With DFT-r2SCAN, we obtain for tetragonal scheelite BiVO4 in I41/a (+1% uniaxial strain along [001]) a mean strain normal to the load axis of -0.289 %.

With DFT-HSE06, we obtain for CoMnO3 in R3 (remark: doubtful: the result may owe much to the strain of another method's geometry) a maximum site-projected spin moment of 2.255 Bohr magnetons.

Calculations on Cu2ThBr6 in P-31m with HSE06+D3(BJ) (remark: doubtful: the cell is unstable against strain in DFT) yield a B_0 of 24 GPa.

Calculations on CaCu2SiS4 in I-42m (+1.6% uniaxial strain along [100]) with RS-DDH yield a theoretical band gap of 3.1 eV.

Calculations on tetragonal YPt2Cu in P4/mmm with DFT-PBEsol yield an E_f of -0.8 eV atom⁻¹.

Calculations on cubic Ta3W in Pm-3n with DFT-HSE06 yield a theoretical band gap of 0.0 eV.

With MACE-MPA-0 (machine-learned potential), we obtain for cubic TiTaMnPt in F-43m (remark: doubtful: the cell is unstable against strain in DFT) a B_0 of 167 GPa.

Calculations on MgCdZn2Se4 in Pmm2 with DFT-PBEsol yield an E_f of -0.8 eV atom⁻¹.

With DFT-PBEsol, we obtain for tetragonal Li2RbPS4 in I-42m a single-crystal elastic constant C13 of 17.72 GPa, a single-crystal elastic constant C33 of 40.08 GPa, a single-crystal elastic constant C44 of 12.59 GPa, a VRH Poisson's ratio of 0.285, a longitudinal sound speed in the polycrystalline material of 4.556 km s⁻¹ and a polycrystalline transverse sound velocity of 2.498 km s⁻¹.

With r2SCAN+rVV10+SOC, we obtain for FeC2N2S2 in C2/m (-1.5% uniaxial strain along [100]) (remark: not the ground state; doubtful) an electronic density of states near the Fermi level (within about 0.2 eV) of 0.377 states/eV per atom.

Calculations on tetragonal Gd3ZrO in P-4m2 with LDA+U yield a net spin moment of 0.0 μ_B/atom.

With PET-MAD-S 1.6 (machine-learned potential), we obtain for rhombohedral ordered Ba0.5Ca0.5S in R-3m (+1.6% biaxial strain in the (0001) plane, other dimensions held) (remark: without LO-TO splitting) a highest-frequency Γ mode without LO–TO splitting of 243 cm^-1.

With optB88-vdW, we obtain for tetragonal Hf4RhZn in P4/mmm (+1% biaxial strain in the (001) plane) an electronic density of states near the Fermi level (within about 0.2 eV) of 0.608 states/eV per atom.

Calculations on monoclinic LaTe2 in C2/m with DFT-r2SCAN yield a lowest zone-center optical phonon frequency (negative if imaginary) of 42.33 cm^-1.

With LDA (VWN), we obtain for ZB InP a theoretical smallest valence-to-conduction band gap at the same k-point of 0.353 eV. In the lab, it shows a band gap of 1.29 eV (zincblende, 300 K).

Calculations on cubic ordered Mg0.75Cd0.25S in P-43m (-2.25% uniaxial strain along [001], other dimensions held) with PET-OMAD-S (machine-learned potential) yield an energy difference ΔE with respect to the unstrained lattice of 2.564 meV/atom and a uniaxial stress σ (positive in tension) of -1.591 GPa.